Formula  Space group  System  Functional  Remark  Result
(110) surface of molybdenum with a 2×1 superstructure of oxygen in threefold hollows at half-monolayer coverage  -  surface Mo atom (bonded to O and 10 Mo, and to C of the adsorbate; 1.2 Å below the adsorbate-free surface's top heavy atom) beside intact adsorbed 3-hexyne, coverage 0.89 per nm²  r2SCAN ΔSCF on r2SCAN+rVV10 geometries  its lab check passed, but had no case like this; a bond of the surface opens  Mo 3d5/2 binding energy (referenced to the Fermi level, calibrated to one measured line) 227.95 eV; Mo 3d5/2 binding energy shift relative to the substrate peak 0.06 eV; ΔBE_initial(Mo 3d5/2) vs. substrate peak 0.04 eV; core-hole screening contribution to the Mo 3d5/2 BE shift relative to the substrate signal 0.02 eV
Li3In2  R-3m  r2SCAN structure  LAK + Boltzmann transport with a constant mean free path  the same calculation in r2SCAN missed its lab check  effective carrier density derived from the magnitude of the averaged Hall coefficient at 295 K 1.71 ×10²² cm⁻³; 295 K Hall mobility per nm of MFP 2.13 cm² V⁻¹ s⁻¹
Si(100)-(2×1) with mixed OH/H termination, one OH and one H on every dimer, all OH on a common side of the row  -  etch step (*Si)2(*SiH)Si(OH) + HCl(g) → (*Si)2SiCl(OH) + *SiH2 (HCl breaking the Si-Si dimer bond), 1.18 nm² cell  ωB97M-V//r2SCAN+rVV10 with a CCSD(T) cluster correction  not checked against measurements  reactant adsorption energy before reaction (negative means binding) -0.42 eV; energy of the product relative to the separated reactants -0.99 eV
IrH(PF3)4/SiCl4/H2 thermal ALD process for IrSi on Si-terminated IrSi(011) (b < a < c)  -  doses: 10 Pa for 2 s then 100 Pa for 10 s then 100 Pa for 10 s, with 5 s purges  a mean-field microkinetic model on rev-vdW-DF2 (worse than guessing on published processes)  this model missed its lab check; growth from the precursor alone may be false; some by-products' volatility is assumed; saturation is unsure, as dense layers rebuild the surface; no growth of IrSi, with solid IrP2 favoured; that may be false, as this functional puts deposition too far uphill; not yet steady  net Ir deposition per ALD cycle at 300 °C 0.019 atoms/nm²; net Si deposition per ALD cycle at 300 °C 0.020 atoms/nm²